Within GGA-PBEsol, Sc4ZrCd5 (P4/mmm) is found to have a ΔEf of -0.28 eV atom⁻¹. Within HSE06+D3, C5H10N2O7P2 (P-1) (remark: doubtful) is found to have a directional harmonic mean hole mass ⟨1/mh*⟩⁻¹ of 4.116 m₀. Ca3STe2 (P-3m1) was studied in HSE, where its a-axis lattice constant equals 4.338 Å, its cell parameter along the c axis equals 10.71 Å, its ρ equals 3.875 g/cm3 and its average nearest-neighbor distance equals 3.046 Å. Within HSE06+D3(BJ), C6N6O3 (P2_1/c) (remark: without LO-TO splitting) is found to have a maximum zone-center phonon frequency (no LO-TO splitting) of 2392 cm⁻¹.